First-principles data

According to HSE06 (partly with r²SCAN force constants) + T-matrix and Boltzmann transport, the point defect Sn_As in GaAs (charge state +1, 2 unpaired electrons, free-carrier scattering neglected, defect concentration 1 × 10²⁰ cm⁻³) (remark: the same calculation in r2SCAN missed its lab check on dopants that give free carriers; the defect's scattering is probably a little low; leaves out scattering by the defect's spin or reorientation; rough, as its electronic state depends on the k-points) has a κ_lat at 300 K with the defect modeled as a pure force-constant perturbation of 27.8 W/m·K.
At the r²SCAN level, a Ga atom (bonded to 5 O at 1.85 to 2.15 Å) in amorphous In-Ga-Zn oxide (In:Ga:Zn = 1:2:1) (defect-free, quenched sample 7) (remark: such values missed their lab check; a learned potential made the glass) shows a ⁷¹Ga C_Q of -22.9 MHz and an electric field gradient asymmetry parameter of 0.88.
At the HSE06 on r²SCAN geometries level, an O atom (bonded to 1 In and 3 Zn; 3.58 Å from the defect) at an O vacancy holding one H (charge +1; as H on metal; the missing O was bonded to 1 Ga and 3 Zn; nearest metals Ga at 1.7 Å, Zn at 2.0 Å, Zn at 2.1 Å, Zn at 2.6 Å and Zn at 3.4 Å) in amorphous InGaZnO_x (In/Ga/Zn molar ratio 1/3/6) (remark: such values missed their lab check; a learned potential made the glass) shows an electric quadrupole coupling constant C_Q of the O-17 nucleus of -2.84 MHz.
At the r²SCAN on HSE06 geometries level, Cl on O's site next to F on O's site in alpha-Al2O3 in R-3c (charge +1, spin 1/2, about C1 symmetry, nucleus: O with 4 Al at 1.85 to 1.98 Å, 1.85 Å from the atom with the most spin) (remark: this charge is never the stable one; in a test radical the isotropic part was over 25% off the all-electron value) shows an isotropic ¹⁷O hyperfine constant A_iso of -54.9 MHz and an anisotropic part b of the ¹⁷O hyperfine interaction (A∥ = a_iso + 2b) of -3.59 MHz.
At the r²SCAN-D4/SMD//B3LYP-D4 level, H3PO4-mediated Sn–O bond scission in the SnO2 model cluster Sn(OH)3-OSn(OH)3 in water (explicit solvation +1 H₂O, etchant 1 mol·L⁻¹, initial binding of the incoming group at the metal) (remark: this method missed its lab check; in ωB97M-V/SMD it lies below a neighboring minimum, so is no barrier from that side; includes the metal's uptake of water; the metal may hold too few waters; forms with a further bridge, which can be much lower, were left out) shows a Gibbs energy of activation Δ‡G for TS1 measured from the isolated reactants (formation of the Sn-O bond, 25 °C) of -41.8 kJ mol⁻¹ and a Gibbs free energy change from the isolated reactants to transition state 3 (tin–oxygen bond scission) at 25 °C of -38.7 kJ mol⁻¹.
At the r²SCAN+rVV10 level, the reaction NH3(g) → N(surface) + 3/2 H2(g) on initially bare Si-Co-Si-trilayer-terminated CoSi2(111) after adsorption of 0.9 N per nm² (surface area of 1.10 nm² per cell) (remark: not checked against measurements; a rebuilt layer, which a real surface needn't reach; r2SCAN+rVV10's magnetism here may be an artefact) shows an average reaction energy from zero to this coverage of 1.00 eV.
According to r²SCAN, a Ga atom (bonded to 5 O; to 4 O without the defect; 3.02 Å from the defect) at interstitial H (charge -1; as a hydroxyl; nearest metals Ga at 2.4 Å, In at 2.4 Å, Ga at 2.5 Å, Zn at 2.6 Å and Ga at 2.7 Å) in amorphous InGaZnO_x (In/Ga/Zn molar ratio 1/4/1) (remark: such values missed their lab check; a learned potential made the glass; metals trap two of the electrons, and in HSE06 such forms are almost never as stable as charge +1) has a ⁷¹Ga C_Q of 14.1 MHz and an electric field gradient asymmetry parameter of 0.74.
At the HSE06 on r²SCAN geometries level, an O atom (bonded to 1 In and 3 Zn at 1.99 to 2.10 Å) in amorphous oxide of In and Zn in the atomic ratio 1:1 (defect-free, melt-quenched sample 7) (remark: such values missed their lab check; a learned potential made the glass; the sign means little, as η is near 1) shows an electric quadrupole coupling constant C_Q of the O-17 nucleus of 2.91 MHz.
At the r²SCAN ΔSCF on r²SCAN+rVV10 geometries level, a surface Pt atom (bonded to 9 Pt, and to Co of the adsorbate; level with the adsorbate-free surface's top heavy atom) beside the adsorbed product of the step CCTBA → CO* + C11H10Co2O5* (CCTBA dissociates at its Co-C bond) on bare Pt(111) (coverage 0.94 per nm²) (remark: its lab check passed, but had no case like this; the program warned about the relaxation's electronic state; the product may have lower forms) shows an EB(Pt 4f7/2) (EF = 0, calibrated to one experimental line) of 70.98 eV, a ΔBE(Pt 4f7/2) vs. the substrate peak of -0.08 eV, an initial-state contribution to the Pt 4f7/2 core-level shift relative to the substrate peak of -0.24 eV and a final-state term of ΔEB(Pt 4f7/2) relative to the substrate peak of 0.16 eV.
At the r²SCAN ΔSCF on r²SCAN+rVV10 geometries level, a C atom (in C2H6N; bonded to 3 H and N; C-N 1.47 Å) of the adsorbed product of the step Hf(NMe2)4 → Hf(NMe2)3* + NMe2* on Ru(0001), with a quarter layer of O in hcp hollows (2×2) (coverage 0.99 per nm²) (remark: not checked against measurements; the product may have lower forms) shows a core-level C 1s binding-energy shift (relative to C bonded to 3 H and N in gaseous Hf(NMe2)4, a mean over 8 such atoms, after adding the adsorbate-free surface's work function) of -0.46 eV, an initial-state part of the C 1s shift (relative to C bonded to 3 H and N in gaseous Hf(NMe2)4, a mean over 8 such atoms, after adding the adsorbate-free surface's work function) of 1.72 eV and a final-state (screening) part of the C 1s shift (relative to C bonded to 3 H and N in gaseous Hf(NMe2)4, a mean over 8 such atoms, after adding the adsorbate-free surface's work function) of -2.18 eV.
According to r²SCAN ΔSCF on r²SCAN+rVV10 geometries, an Al atom (bonded to 3 C, and to O of the surface) of intact adsorbed AlEt3 on amorphous HfO2 surface with F at an areal density of 6.7 atoms/nm² (coverage = 0.84/nm2) (remark: not checked against measurements; one small patch, and a learned potential made the glass; the surface is metastable, as it has a lower form) has a binding-energy shift of the Al 2p3/2 photoelectron peak relative to the Al site with 3 Al–C bonds in the gas-phase AlEt3 precursor of -0.81 eV, an initial-state part of the Al 2p3/2 shift (relative to Al bonded to 3 C in gaseous AlEt3) of 0.56 eV and a final-state (screening) part of the Al 2p3/2 shift (relative to Al bonded to 3 C in gaseous AlEt3) of -1.37 eV.
At the HSE06 on r²SCAN geometries level, a Ga atom (bonded to 4 O; 3.55 Å from the defect) at an O vacancy (charge 0; the missing O was bonded to 1 Ga and 2 Zn; nearest metals Zn at 1.6 Å, Ga at 1.6 Å, Zn at 2.1 Å, Zn at 3.3 Å and Ga at 3.3 Å) in amorphous InGaZnO_x (In/Ga/Zn molar ratio 1/1/2) (remark: such values missed their lab check; a learned potential made the glass; includes a lasting rearrangement of the glass) shows a ⁷¹Ga C_Q of -20.9 MHz.
According to PBEsol on HSE06 geometries, the Mg_Al-C_N associate in AlN (charge -1, spin 1/2, about C3v symmetry, nucleus: N with 3 Al at 1.84 to 1.86 Å and 1 Mg at 2.01 Å, 3.34 Å from the atom with the most spin, mean of 3 alike) has an isotropic hyperfine parameter A_iso of ¹⁴N of 2.46 MHz, a dipolar hyperfine coupling T of ¹⁴N (A∥ = A_iso + 2T) of 1.56 MHz, a ¹⁴N nuclear quadrupole coupling constant of -0.48 MHz and a Voronoi spin population of the atom of 0.029 electrons.
At the r²SCAN + transition-state theory level, hydrogen interstitial defect in amorphous In-Ga-Zn oxide of metal composition In:Ga:Zn = 3:1:1 (S8 (168-atom structural model)) (remark: a learned potential made the glass; the activation energy is too high, to judge by measurements) shows a log10 D0 (cm²/s), q = +1, 100–400 °C of -0.3.
At the HSE level, the point defect Fe_i in luzonite-type AlGa3As4 (alloy with ordered site occupancies) (remark: a lower state may be missing; this method missed its lab check) shows a lowest stable net charge of 0.00 e.
At the PBEsol ΔSCF on r²SCAN+rVV10 geometries level, a C atom (in C2H5Al; bonded to 3 H and C) of reacted AlEt3 (split into C2H5Al (on Ga and N) and 2 × C2H5 (on Ga)) on GaN(10-10) (clean surface) (coverage = 1.01/nm2) (remark: its lab check passed, but had no case like this; other products may be lower) shows a C 1s BE (vs. E_vac of the adsorbate-free surface, one-point calibration to experiment) of 290.12 eV.
According to r²SCAN, a Ga atom (bonded to 4 O; to 5 O without the defect; 3.99 Å from the defect) at an O vacancy holding one H (charge -1; as H on metal; the missing O was bonded to 1 In and 2 Ga; nearest metals Ga at 1.7 Å, Ga at 1.9 Å, In at 1.9 Å, In at 3.2 Å and In at 3.3 Å) in amorphous oxide of In and Ga in the atomic ratio 2:1 (remark: not checked against measurements; a learned potential made the glass; it may ionize in a larger cell; metals trap two of the electrons, and in HSE06 such forms are almost never as stable as charge +1; without the cell's charged background, about 0.2 eV higher per unit of positive charge; with the core hole its sign may differ) has a ΔEB(Ga 1s, initial state) with respect to the pristine-film Ga average of -0.03 eV and an initial-state Ga 1s core-level binding energy shift relative to the same atom in the defect-free structure of 0.01 eV.
At the r²SCAN+rVV10 on r²SCAN geometries level, an Ir atom dissolved interstitially in amorphous Ga2O3 (mean over the most stable site of each cell) (remark: not checked against measurements; a learned potential made the glass; charge or spin leaves the guest in some cells) shows a transition level ε(+/-) measured from the VBM of 2.52 eV.
At the r²SCAN level, S-on-Mo substitution at the tetragonal-MoSi2(110)/Ru(0001) coincidence interface (replacing one Mo atom 0.7 Å from the interface, one solute per 1.24 nm², 7:19 commensurate surface cells, twist angle 4.2°, in-plane strains of 1.6% and 1.3% in Ru) (remark: not checked against measurements; an idealized interface, with no sites tried inside the Ru) shows a segregation energy relative to a substitutional site in bulk MoSi2 (negative = favorable segregation) of -2.26 eV.
At the r²SCAN ΔSCF level, a Zn atom (with a share of the trapped electrons; neighbours O at 1.95, 1.96 and 2.34 Å; nearest metal In at 2.53 Å; 0.93 Å from the defect) at an O vacancy with one H 2.9 Å away (charge -1; as H on metal; the missing O was bonded to 2 In and 2 Ga; the metals nearest to the vacant site are Zn at 0.9 Å, In at 2.2 Å, In at 2.4 Å, Ga at 2.6 Å and Zn at 3.4 Å) in amorphous InGaZnO_x (In/Ga/Zn molar ratio 2/3/1) (remark: not checked against measurements; a learned potential made the glass; metals trap two of the electrons, and in HSE06 such forms are almost never as stable as charge +1; without the cell's charged background, about 0.2 eV higher per unit of positive charge) shows a ΔBE(Zn 2p) relative to the Zn mean in the defect-free film of 0.32 eV.
According to RPBE//r²SCAN+rVV10, the reaction O-Mg(C5H5)* + N2H4 → O-Mg(NHNH2)* + CpH (co-reactant's ligand exchange; following O-H* + MgCp2 → O-Mg(C5H5)* + CpH; the grafted Mg is bonded to one O and one OH of the surface) on α-cristobalite SiO2(101) with 4.9 single silanols per nm² (1.63 nm² cell) (remark: r2SCAN+rVV10 missed its lab check on barriers; a lower path may exist; other bonds change too) has an activation barrier for the reverse reaction, starting from the adsorbed products of 0.47 eV and an effective activation barrier E_eff (maximum height of any state above any preceding state, desorption included) of 0.78 eV.
According to CCSD(T) with measured sublimation enthalpies and rev-vdW-DF2's formation energy of the solid, the reaction Ti(N(CH3)2)3Cp(g) + 5/2 SiH2Cl2(g) → TiSi2(s) + CpH(g) + 3 CH3NCH2(g) + 1/2 SiCl2(g) + 3/2 H2(g) + 4 HCl(g) has a ΔH_rxn(298 K) of 7.22 eV.
At the r²SCAN+rVV10 level, the reaction TiCl4 → TiCl3* + Cl* (dissociative adsorption) on monolayer MoS2, with one top S in 16 missing (A = 1.40 nm² per surface cell) (remark: not checked against measurements; its electronic state is in doubt) shows an energy change on going from the separated reactants to the product of 0.21 eV.
According to HSE, the tetragonal polymorph of Hf0.5Zr0.5O2 (P42/nmc) with 9.38% of its cation sites taken by Ga and 9.38% by P (fully relaxed, single Hf13Zr13Ga3P3O64 SQS) (remark: not checked against measurements; the tetragonal cell is distorted, and is tetragonal only on average) has a theoretical band gap (counting any defect levels) of 5.46 eV.
At the r²SCAN+rVV10 + harmonic transition-state theory on rescaled r²SCAN geometries and vibrations level, N migration by the interstitial mechanism in RuO2 in P42/mnm (at rest N takes a site of O and pushes that atom out) (remark: not checked against measurements; run without spin, though r2SCAN would give the crystal moments; most of the impurity would be trapped at vacancies, so a measured diffusivity would be lower) shows a log10 of the diffusion coefficient in m²/s at 100 °C of -24.8, a log10 of the diffusion coefficient in m²/s at 400 °C of -16.6, a log10 of the diffusion coefficient in m²/s at 800 °C of -12.8, a diffusion activation energy Q (from the slope of the Arrhenius plot at 400 °C) of 1.36 eV and a log10 D0 (D0 in m²/s, T = 400 °C) of -6.5.
At the rev-vdW-DF2 level, the band of the antisymmetric Ru-C stretch of CH2 bonded to C and Ru (2 modes per cell) at the reacting site after the step Ru(dmbd)(CO)3 → Ru(dmbd)(CO)2* + CO* (dmbd = 2,3-dimethylbutadiene) on bare Mo(110) (1.1 nm² cell) (remark: the product may have lower forms) shows a bond length averaged over the stretching bonds of 2.227 Å.
According to HSE06 on r²SCAN geometries, BAs (F-43m) with Ge on 6.25% of the As sites (2.3×10²¹ cm⁻³) (periodic array of neutral dopants, at the undoped r2SCAN lattice, no spin-orbit coupling) (remark: not checked against measurements) has a number of valence-band holes per acceptor of 1 and a theoretical host bandgap before doping of 1.825 eV.
According to r²SCAN ΔSCF on r²SCAN+rVV10 geometries, an O atom (bonded to Ru, and to Ga and In of the surface) of intact adsorbed RuO4 on In0.5Ga0.5As(110) (clean surface) (coverage = 0.69/nm2) (remark: its lab check passed, but had no case like this; the alloy is an ordered stand-in; a bond of the surface opens; less sure, as electrons probably drifted into a level that the hole pulls down) has an O 1s BE (vs. E_vac of the adsorbate-free surface, one-point calibration to experiment) of 535.19 eV.
According to LAK on r²SCAN geometries, an O atom (bonded to 1 Ga and 3 Zn; 3.47 Å from the defect) at interstitial H (charge +1; as a hydroxyl; nearest metals Zn at 2.4 Å, Zn at 2.4 Å, Zn at 2.5 Å, Zn at 2.6 Å and Zn at 2.8 Å) in amorphous oxide of Ga and Zn in the atomic ratio 1:5 (remark: such values missed their lab check; a learned potential made the glass; includes a lasting rearrangement of the glass) has an electric quadrupole coupling constant C_Q of the O-17 nucleus of 2.65 MHz.
According to DD-RSH-CAM, the point defect P_Bi in Aurivillius-phase Ta2Bi2SrO9 in Cmc2_1 has a transition level ε(2+/0) measured from the VBM of 3.37 eV and a transition level ε(2+/0) measured down from the CBM of 1.06 eV.
According to transition-state theory on r²SCAN on r²SCAN+rVV10 geometries, one H2 molecule in glassy La2Si2O7 (remark: not checked against measurements; a learned potential made the glass; uncertain by an order of magnitude or more; a real film may be far more permeable; in some cells a lower path may be missing, or the barrier is only a lower bound for its path, or a structure isn't fully relaxed, or the top is approximate, as no saddle converged) has a log₁₀[P/(mol m⁻¹ s⁻¹ Pa⁻¹)] for the dilute gas at 25 °C, 5-cell median of -33.4, a log₁₀[P/(mol m⁻¹ s⁻¹ Pa⁻¹)] for the dilute gas at 200 °C, 5-cell median of -25.9, a log₁₀[P/(mol m⁻¹ s⁻¹ Pa⁻¹)] for the dilute gas at 400 °C, 5-cell median of -22.1 and a log₁₀[P/(mol m⁻¹ s⁻¹ Pa⁻¹)] for the dilute gas at 900 °C, 5-cell median of -18.2.
At the r²SCAN level, O vacancy with added H near the amorphous HfO2/amorphous Al2O3 interface (depth in a-Al2O3 = 0.1 Å, relative to interface 1) (remark: one site in one model; shallow levels aren't counted; the passivant doesn't stay bonded at the defect; the defect moves or rebonds away from this site; its depth differs with its charge) shows a stable defect charge for the Fermi level at the bottom of the conduction band of amorphous HfO2 of -1 e.